When a neutral Cu interstitial in wurtzite InN (P63mc) (36-atom cell, N-rich) is calculated with WC (remark: doubtful: it includes the strain energy of another functional's geometry), the defect formation enthalpy ΔH_f is 3.08 eV.